At the PBE level, AlIn3B2P2As4 in No. 5 shows a mean distance from In to its 4 nearest neighbours of 2.562 Å and a mean distance from Al to its 4 nearest neighbours of 2.411 Å.
At the PBE level, BiSbSe3(100) surface in No. 62 (film thickness 5.8 Å) shows an ionization energy of 5.40 eV.
According to PBE0@PBE, a 2D form of InGaSe2 in No. 160 (1 ML) (remark: doubtful) has an electron affinity of 3.85 eV.
According to PBEsol, the point defect In_Cd in CsCl-type SrCd (12.5% In doping) (remark: doubtful: the k-mesh, or the interpolation on it, may be too coarse) has a density of states within about 0.4 eV of the Fermi level of 0.725 states/eV per atom.
According to PBE, TiAs(11-20) surface in No. 194 (film thickness 7.3 Å) has a surface energy of 1.31 J/m2.
At the LDA level, a sheet of alpha-SnSe in Pnma (1 layer) (remark: doubtful) shows a hole mass (harmonic mean over directions) of 0.123 m_e.
According to PBE+D3(BJ), the point defect P_Te (site 1 of 5) in BiSb3SeTe5 in No. 8 (1 of 15 replaced) has a lattice constant a of 7.308 Å, a lattice constant b of 4.210 Å, a lattice constant c of 19.89 Å, a mean distance from the doped site to its 3 nearest neighbours of 2.648 Å and a change in volume per atom of -2.324 %.
According to PBEsol, a slab model of the (010) surface of CaF2 (thickness ~7 Å, Br replacing the outermost F atoms) has an electron affinity of 2.35 eV.
At the CHGNet 0.3.0 (machine-learned potential) level, GaAl3N4(100) surface in No. 31 (film thickness 7.8 Å) shows a surface energy of 1.50 J/m2.
At the HSE06@PBE level, GaAlP2(11-20) surface in No. 160 (film thickness 7.8 Å) shows an electron affinity of 3.96 eV.
According to LDA, the neutral point defect Sb_P in Al5PAs3Sb in No. 160 (40-atom supercell) has a mean outward shift of the defect site's first shell of neighbours of 0.179 Å and a largest shift of a host atom of 0.223 Å.
At the PBE level, Hf3Ge2 in P4/mbm shows a density of states within about 0.4 eV of the Fermi level of 0.593 states/eV per atom.